With SOGGA, we obtain for Zn substituting for Mn in Mn (Fm-3m) (1 in 27) a DOS within ~0.4 eV of E$_F$ of 1.374 states/eV per atom. Calculations on CeAu4ZnGa (I-4m2) with PBEsol+SOC yield a DOS within ~0.4 eV of E$_F$ of 1.378 states/eV per atom, a highest spin moment of any atom of 0.373 Bohr magnetons and a maximum magnitude of the site-projected orbital moment of 0.387 Bohr magnetons. Calculations on gallium substituting for tin (site 3 of 4) in MgLa$_2$Sn$_9$ (P4/mmm, tetragonal) (1 in 18) with HSE12s yield a DOS within ~0.4 eV of E$_F$ of 0.431 states/eV per atom. Calculations on a neutral missing tantalum atom (site 2 of 2) in Ta$_3$NbW$_4$ (Pmmm, orthorhombic) (32-atom cell) with DFT-PBEsol yield a DOS within ~0.4 eV of E$_F$ of 0.775 states/eV per atom. Calculations on Mg$_2$NiSi (P6$_3$/mmc, hexagonal) with DFT-r2SCAN yield a DOS within ~0.4 eV of E$_F$ of 0.285 states/eV per atom. With DFT-r2SCAN, we obtain for silver substituting for iridium in Y$_2$IrSi (C2, monoclinic) (1 in 7) a DOS within ~0.4 eV of E$_F$ of 0.702 states/eV per atom. Calculations on PdNb$_2$TeSe$_5$ (Cm, monoclinic) with rVV10 yield a DOS within ~0.4 eV of E$_F$ of 0.244 states/eV per atom and an energy of mixing ΔE$_{mix}$ (reference states: PdNb$_2$Se$_6$ and PdNb$_2$Te$_6$, both in space group C2/m) of -2.846 meV per atom. Calculations on indium substituting for aluminum (12-fold site) in CoAg$_2$Al$_2$ (I4mm, tetragonal) (1 in 10) with r²SCAN+rVV10 yield a DOS within ~0.4 eV of E$_F$ of 0.373 states/eV per atom, a degree of spin polarisation around E$_F$ of -20.09 %, a net spin magnetic moment per cell of 5.606 Bohr magnetons and a highest spin moment of any atom of 1.272 Bohr magnetons. Calculations on a neutral native selenium interstitial in TaMo$_2$S$_3$Se$_3$ (Cm, monoclinic) (27-atom cell) with HSE06+D3(BJ) yield a DOS within ~0.4 eV of E$_F$ of 0.153 states/eV per atom. With DFT (LDA), we obtain for a neutral native gallium interstitial in InGa$_4$AsSb$_4$ (R3m, rhombohedral) (30-atom cell) a DOS within ~0.4 eV of E$_F$ of 0.135 states/eV per atom. Calculations on Ta substituting for Ti in CrTi2Ge2 (P4/mbm) (1 in 12) with DFT-PBEsol yield a DOS within ~0.4 eV of E$_F$ of 0.627 states/eV per atom. Calculations on neutral iron on the hafnium site (next to 7 Co and 1 Fe) in Hf$_3$FeCo$_2$ (P-3m1, trigonal) (36-atom cell) with DFT-PBEsol yield a DOS within ~0.4 eV of E$_F$ of 0.779 states/eV per atom, a degree of spin polarisation around E$_F$ of 1.92 %, a net spin magnetic moment per cell of 13.97 Bohr magnetons and a highest spin moment of any atom of 2.783 Bohr magnetons. Calculations on Pb substituting for Al in Cu3Al (Pm-3n) (1 in 8) with OFR2 yield a DOS within ~0.4 eV of E$_F$ of 0.256 states/eV per atom. Calculations on copper substituting for nickel (site 2 of 3) in Ni$_6$Sb (P4/mmm, tetragonal) (1 in 24) with MS1 yield a DOS within ~0.4 eV of E$_F$ of 0.832 states/eV per atom, a degree of spin polarisation around E$_F$ of -47.88 %, a net spin magnetic moment per cell of 11.13 Bohr magnetons and a highest spin moment of any atom of 0.926 Bohr magnetons. Calculations on TiTa$_5$W$_6$ (Immm, orthorhombic) with HISS yield a DOS within ~0.4 eV of E$_F$ of 0.742 states/eV per atom. Calculations on Cr$_3$FeCo$_8$ (Cm, monoclinic) with DFT-HSE06 (remark: doubtful: the cells may be in different spin or electronic states, so their differences needn't come from the stated change) yield a DOS within ~0.4 eV of E$_F$ of 0.687 states/eV per atom. Calculations on MgZr4InC2 (P-6m2) with DFT (LDA) yield a DOS within ~0.4 eV of E$_F$ of 0.556 states/eV per atom. With DFT-PBEsol, we obtain for germanium substituting for aluminum in In$_2$AlSb$_3$ (P1, triclinic) (1 in 6) a DOS within ~0.4 eV of E$_F$ of 0.403 states/eV per atom. Calculations on MoRh$_2$Cu (I4/mmm, tetragonal) with BEEF-vdW yield a DOS within ~0.4 eV of E$_F$ of 0.662 states/eV per atom. With DFT-PBEsol, we obtain for CrRu5Si4 (P4/mmm) (remark: not the ground state) a DOS within ~0.4 eV of E$_F$ of 0.424 states/eV per atom, a degree of spin polarisation around E$_F$ of 21.94 % and a highest spin moment of any atom of 1.769 Bohr magnetons. Calculations on LaPd$_3$In$_2$ (P6$_3$/mmc, hexagonal) with DFT-PBEsol yield a DOS within ~0.4 eV of E$_F$ of 0.527 states/eV per atom, a polycrystalline shear modulus in the Voigt-Reuss-Hill approximation of 32.00 GPa, a Hill Young's modulus E$_H$ of 87.34 GPa, an elastic stiffness c11 of 166.6 GPa, an elastic stiffness c12 of 103.6 GPa and an elastic stiffness c13 of 78.68 GPa. With r²SCAN+SOC, we obtain for Sc8Pt4Cu2ZnCd (P2/m) a DOS within ~0.4 eV of E$_F$ of 0.565 states/eV per atom and an energy of mixing ΔE$_{mix}$ (reference states: Sc$_4$Pt$_2$CuZn and Sc$_4$Pt$_2$CuCd, both in space group R-3m) of 1.227 meV per atom. With optB88-vdW, we obtain for neutral tantalum on the tungsten site in TaWS$_4$ (Pmmn, orthorhombic) (24-atom cell) a DOS within ~0.4 eV of E$_F$ of 0.506 states/eV per atom. With DFT-r2SCAN, we obtain for zinc substituting for rhodium in MnFeRh$_4$Al$_2$ (P4/mmm, tetragonal) (1 in 16) a DOS within ~0.4 eV of E$_F$ of 0.220 states/eV per atom, a degree of spin polarisation around E$_F$ of 19.81 %, a net spin magnetic moment per cell of 35 Bohr magnetons and a highest spin moment of any atom of 3.938 Bohr magnetons. Calculations on Fe$_3$Co$_4$NiB$_4$ (Amm2, orthorhombic) with DFT-r2SCAN yield a DOS within ~0.4 eV of E$_F$ of 0.588 states/eV per atom, a degree of spin polarisation around E$_F$ of -56.11 % and a highest spin moment of any atom of 2.572 Bohr magnetons. Calculations on Pd4GeSe8 (I-4m2) with DFT-PBEsol yield a DOS within ~0.4 eV of E$_F$ of 0.524 states/eV per atom. Calculations on Pd$_2$In$_3$ (P-3m1, trigonal) with r²SCAN+D3(BJ)-ATM yield a DOS within ~0.4 eV of E$_F$ of 0.253 states/eV per atom. Calculations on Ta substituting for Hf in Hf4InSn (P4/mcc) (1 in 16) with optB88-vdW yield a DOS within ~0.4 eV of E$_F$ of 0.675 states/eV per atom. With MS-PBEl, we obtain for FeNi$_6$ (Immm, orthorhombic) a DOS within ~0.4 eV of E$_F$ of 0.900 states/eV per atom, a degree of spin polarisation around E$_F$ of -66.33 % and a highest spin moment of any atom of 2.862 Bohr magnetons. Calculations on a neutral missing germanium atom (4-fold site) in SrRhGe$_3$ (I4mm, tetragonal) (25-atom cell) with DFT-HSE06 yield a DOS within ~0.4 eV of E$_F$ of 0.351 states/eV per atom. Calculations on FeCoSi (Pnma, orthorhombic) with DFT-r2SCAN yield a DOS within ~0.4 eV of E$_F$ of 0.706 states/eV per atom, a degree of spin polarisation around E$_F$ of -50.10 % and a highest spin moment of any atom of 2.302 Bohr magnetons. Calculations on a neutral missing vanadium atom in V$_2$PdCu (P4/mmm, tetragonal) (32-atom cell) with DFT-HSE06 yield a DOS within ~0.4 eV of E$_F$ of 0.634 states/eV per atom.